low-density amorphous InGaZnO$_4$ (5.53 g/cm³), O atom (bonded to 2 In and 1 Ga; 3.59 Å from the defect) at an O vacancy holding two H (charge 0; as two H on metals; the missing O was bonded to 1 In, 1 Ga and 1 Zn; nearest metals Zn at 2.6 Å, In at 2.6 Å, Ga at 2.7 Å, Zn at 2.9 Å and Zn at 3.2 Å) by r2SCAN (remark: such values missed their lab check; a learned potential made the glass) -> nuclear quadrupole coupling constant C_Q of ¹⁷O 5.24 MHz, quadrupole asymmetry parameter η 0.18